## clean Si(001)-2×1, strained by +3.0% in its plane, reaction Si2H6(g) → Si2H5* + H* (dissociative adsorption) at the two atoms of one dimer (bare Si and bare Si), 2.51 nm² cell
RPBE//r²SCAN+rVV10 results
remark: not checked against measurements
adsorption energy before reaction (negative if bound): 0.13 eV
reaction energy (from the separated reactants to the product): -1.71 eV

## low-cristobalite SiO2(101) with 4.9 single silanol groups per square nanometre, reaction O-H* + SiMe3(NMe2) → O-SiMe2(NMe2)* + CH4 (first ligand exchange), cell cross-section 1.63 nm² parallel to the surface
RPBE//r²SCAN+rVV10 results
remark: not checked against measurements
adsorption energy before reaction (negative if bound): 0.02 eV
reaction energy (from the separated reactants to the separated products): -1.09 eV
reaction energy (from the separated reactants to the separated products, at the best site found): -1.28 eV
reaction energy (from the separated reactants to the adsorbed products, before desorption): -0.89 eV
desorption energy of the gaseous product: -0.19 eV